Si5C [P-6m2], -3% uniaxial strain along [1-100], other dimensions held by SCAN → electronic DOS in a window of about ±0.4 eV centered on the Fermi energy 0.115 states/eV per atom
KAgNaIrH6 [F-43m] by r2SCAN → volume per atom 11 Å^3/atom
Zn2GeSiN4 [Pm] by optB88-vdW (remark: doubtful: it includes the strain energy of another functional's geometry) → E_f -0.6 eV per atom
LuTiSi [P4/nmm] by LDA → E_f -0.7 eV per atom
KAcPb2Se4 [I4/mmm] by TASK → computed Eg (direct) 2.061 eV
Zr2Ru3Sn [P-3m1] by PBEsol → E_f -0.6 eV per atom
K2PtCl6-type Rb2HfCl6 by PBEsol → E_f -2.0 eV per atom
Ba2PdGe [R3m] by optB86b-vdW → volume per atom 37 Å^3/atom
Zn2ZrO4 [Imma] by BLYP → volume per atom 13 Å^3/atom
Be5SSe4 [R3m] by r2SCAN → static dielectric constant ε0 7
Cd3HgS2Se2 [Pmm2] by PBEsol → E_f -0.5 eV per atom
KZnHgGaSe4 [I-4] by HSE06 → E_f -0.7 eV per atom
RbCa2O6I [R-3] by r²SCAN+D4 → conduction-band effective mass 0.64 m_e
YCuOS [P4/nmm], P = 5 GPa by AM05 → computed electronic band gap 1.8 eV
Ta2NbV3Mn6 [Cmmm], ε_biax = +1% in the (010) plane by HSE06 → computed electronic band gap 0.0 eV
TlInPbBr2I2 [Cm] by LDA → orientationally averaged effective hole mass (harmonic average) 1.024 m_e
ScAg2Si2 [I4/mmm] by PBEsol → C33 197.3 GPa, C44 47.32 GPa, VRH Poisson's ratio 0.337, polycrystalline longitudinal sound velocity 5.290 km s⁻¹, transverse elastic wave velocity in the polycrystal 2.622 km s⁻¹, Debye temperature ΘD from the average sound velocity 340.7 K
Mg2Cd3Se3S2 [Cm] by PBEsol → conduction-band effective mass 0.14 m_e
MgInBr2Cl [P4/mmm] by HSE06 → computed electronic band gap 3.5 eV
CdMgS2 [P4/mmm] by r²SCAN+D4 → volume per atom 19 Å^3/atom
MnIn [P6/mmm], uniaxial ε_[11-20] = +2%, ε⊥ = 0 by r2SCAN (remark: without LO-TO splitting) → highest-frequency Γ mode without LO–TO splitting 243 cm^-1
Mg3CdHg2Se6 [C2/m] by PBEsol → frequency of the lowest Γ-point optical mode (negative values denote imaginary frequencies) 32.27 cm^-1
Al2AsSb [P3m1] by AM05 → volume per atom 26 Å^3/atom
YAl2 [P6/mmm], ε_biax = +2% in the (0001) plane by r2SCAN → εzz (z normal to the (0001) plane) -2.359 %
VSi [P213], cell parameters taken from CrSi by MS1 → electronic DOS in a window of about ±0.2 eV centered on the Fermi energy 0.406 states/eV per atom
Na3LiO2 [P-4m2] by r2SCAN → conduction-band effective mass 0.42 m_e
CdS [R3m] by r²SCAN+SOC → computed electronic band gap 1.6 eV [expt.: CdS (phase not stated): band gap = 2.43 eV (298 K, direct, bulk value)]
KTlH2Cl4 [I422] by r2SCAN → orientationally averaged effective hole mass (harmonic average) 0.734 m_e
Na2PbGeTe3Se [Cm] by r²SCAN+rVV10 → volume per atom 29 Å^3/atom
MgSnTe2 [P3m1] by r2SCAN → orientationally averaged effective hole mass (harmonic average) 0.630 m_e
HfTiWN3 [I4mm] by MACE-MPA-0 (machine-learned potential) (remark: without LO-TO splitting) → highest-frequency Γ mode without LO–TO splitting 599 cm^-1
scheelite SrWO4 [I41/a] by TM → volume per atom 15 Å^3/atom